Computed values

According to r²SCAN+rVV10, a Cl atom (bonded to Hf, and to Hf of the surface) of intact adsorbed HfCl4 on hydroxylated monoclinic HfO2(001), with 7.6 bridging OH per nm² (coverage 0.95 per nm²) (remark: partly dissociated, with a bond stretched by over 18%) has an interatomic distance between bonded Cl and Hf atoms of 2.73 angstrom, a Cl–Hf bond length to the surface of 2.62 angstrom and a vertical distance above the highest heavy atom of the adsorbate-free surface of 1.4 angstrom.

At the DFT (r2SCAN) level, a Ga atom (bonded to 5 O; 3.23 Å from the defect) at interstitial H (charge -1; as H on metal; nearest metals Ga at 1.7 Å, Zn at 1.7 Å, Ga at 3.0 Å, Ga at 3.1 Å and Ga at 3.2 Å) in amorphous GaZnO_x (Ga/Zn = 5/1) (remark: not checked against measurements; a learned potential made the glass; usually not the lowest form at this charge; includes a lasting rearrangement of the glass; without the cell's charged background, about 0.2 eV higher per unit of positive charge; with the core hole its sign may differ) shows a Ga 1s XPS binding energy shift (initial-state approximation) referenced to the mean of all Ga sites in the defect-free film of -0.12 eV and a ΔEB(Ga 1s, initial state) with respect to the same site in the defect-free cell of 0.20 eV.

At the HSE06 ΔSCF on r²SCAN geometries level, the C_Si–Ti_Si complex in 4H-SiC (4H polytype, charge 0, on the Si site with 4 C at 1.88 to 1.89 Å, atom: C with 3 Si at 1.86 Å and 1 Ti at 2.02 Å, 2.0 Å from the defect) (remark: such values missed their lab check) shows a C 1s core-level shift relative to the same site in the perfect crystal of -0.54 eV and a C 1s XPS chemical shift vs. the mean of all carbon sites in the defect-free crystal of -0.56 eV.

According to r²SCAN ΔSCF on r²SCAN+rVV10 geometries, a C atom (in C4H12N, which has no bond to the surface; bonded to 3 H and C; one of 2 alike) of reacted HNEt2 (turned into C4H12N (with H from the slab, with no bond to the surface)) on hydroxylated α-quartz SiO₂(0001) (9.7 geminal OH/nm²) (adsorbed at an areal density of 0.70/nm²) (remark: its lab check passed, but had no case like this; other products may be lower) has a BE(C 1s) relative to E_vac of the surface prior to adsorption (single-line experimental calibration) of 291.02 eV.

According to hybrid DFT (HSE06), gallium vacancy in the vicinity of the interface between a pseudomorphic Al₀.₂₅Ga₀.₇₅N layer and GaN(0001) (6.2-Å depth in GaN relative to interface 1, (0001) (Ga-polar) GaN face adjoining Al₀.₂₅Ga₀.₇₅N, bonded to 4 N atoms) (remark: one site in one model; the defect moves or rebonds away from this site; this method missed its lab check; includes rebonding) has a vertical CTL from q = +4 to q = +3 with respect to the GaN VBM of 0.79 eV, an E_relax after vertical transition (+4 → +3) of 0.69 eV and a configuration-coordinate difference ΔQ between the +4 and +3 charge states of 15.0 amu^½ Å.

According to r²SCAN+rVV10//rev-vdW-DF2, WF₆ adsorbed on (112)-oriented, Si-terminated tetragonal WSi₂ after prior adsorption of 14.5 F atoms/nm² (slab area 1.24 × 10⁻¹⁴ cm² per cell) (remark: the same calculation in rev-vdW-DF2 missed its lab check on clean surfaces; the surface itself rearranges; the layer rearranges into a lower form than its reference; may include a further rebuilding of the surface) has an adsorption energy, with more negative values meaning stronger binding of -0.48 eV.

At the harmonic transition-state theory on optB88-vdW//rev-vdW-DF2 level, the reaction HCOOH* → HCO* + OH* on Ru(10-15) precovered with 1.2 dmbd per nm² (1.69 nm² cell, dmbd: 2,3-dimethylbutadiene) (remark: the same calculation in rev-vdW-DF2 missed its lab check on clean surfaces' barriers) shows a common logarithm of the rate constant of the back reaction in s⁻¹ per site, at 300 °C and unit coverages of 0.5.

At the r²SCAN+rVV10 level, a lone Pd adatom at a square-microfaceted A step on Rh(111) (remark: the slab's magnetism may be an artefact) shows an adatom energy at the step bottom relative to the terrace of -0.928 eV.

At the r²SCAN on HSE06 geometries level, the Ti_Mg–Hᵢ complex in periclase (MgO) (charge -1, spin 1, about C3v symmetry, nucleus: Ti with 1 H at 1.69 Å and 6 O at 2.23 to 2.25 Å, part of the defect and with the most spin) (remark: transition-metal guests' couplings missed their lab check; much of the isotropic part may be the PAW potential's error; the orbital term is left out, and may be large; in a test radical the isotropic part was over 25% off the all-electron value) shows an isotropic part of the ⁴⁷Ti hyperfine tensor of 20.8 MHz.

At the r²SCAN+rVV10 level, the ligand transfer F* + Al(CH3)2(OCH3) → OCH3* + AlF(CH3)2, which hands OCH3 to a top La atom (originally bonded to 9 F) on (0001) surface of LaF₃ (periodic surface cell, 1.33 nm² in area) (remark: other bonds change too) shows a r(O-La) at the TS, bond formed of 2.20 angstrom, a r(Al-F) at the TS, bond formed of 1.85 angstrom, a r(Al-O) at the TS, bond broken of 2.71 angstrom, a F-La distance at the transition state, a bond that the reaction breaks, shorter of two of 2.62 angstrom, a r‡(F-La), longer of two cleaved bonds of 2.63 angstrom and a lower bound on the imaginary frequency of the transition state of 114 cm⁻¹.

At the rev-vdW-DF2 level, the reaction Cu(acac)2(g) + SiH4(g) → Cu(s) + SiH3OC(CH3)(CHC(CH3)(O))(g) + CH3CHCH2(g) + 1/2 C2H4(g) + CO2(g) (acac: acetylacetonate) (remark: this method missed its lab check, putting depositions too far uphill) shows a reaction energy (electronic) of -0.72 eV, a ΔrG at 200 °C, pi = 1 bar for every gas of -1.92 eV, a ΔrG at 300 °C, pi = 1 bar for every gas of -2.17 eV and a ΔrG at 400 °C, pi = 1 bar for every gas of -2.41 eV.

According to DFT (r2SCAN), an O atom (bonded to 2 In, 1 Ga and 1 Zn at 1.94 to 2.22 Å) in amorphous In-Ga-Zn oxide (In:Ga:Zn = 4:1:1) (defect-free, quenched sample 7) (remark: such values missed their lab check; a learned potential made the glass; the sign means little, as η is near 1) has a C_Q(¹⁷O) of 2.84 MHz and an electric-field-gradient (EFG) asymmetry η of 0.98.

At the PBEsol on r²SCAN geometries level, interstitial Pd in Ti in P63/mmc (remark: not checked against measurements) shows a dissolution energy of Pd, referenced to bulk Pd of 1.15 eV.

According to r²SCAN-D4//ωB97X-D3(BJ), gaseous Co(CO)(NO)(thf) (name: carbonyl(nitrosyl)(tetrahydrofuran)cobalt) (remark: not checked against measurements) has a vertical ionisation energy (VIE) of 6.78 eV, an IE_ad of 6.77 eV and an electron affinity (adiabatic, anion in loosely held pieces) of 0.66 eV.

At the r²SCAN+rVV10 level, cubic rocksalt (B1) ZnO with sodium and scandium substituting 25% and 25% of the cations, respectively (fully relaxed, single Zn₂₄Na₁₂Sc₁₂O₄₈ SQS) shows a mean qB(Zn) of 1.30 e, a mean qB(Sc) of 2.06 e, a mean qB(Na) of 0.85 e and a mean qB(O) of -1.38 e.

According to DD-r²SCAN, the C_Al–Zn_Al complex in sapphire (Al₂O₃) (lowest formation energy configuration for each q) (remark: not checked against measurements) has a relaxation volume in charge state -1 with the Fermi level at the valence band maximum of 4.8 Å^3 and a defect relaxation volume in charge state -1 at EF = E_CBM of -3.3 Å^3.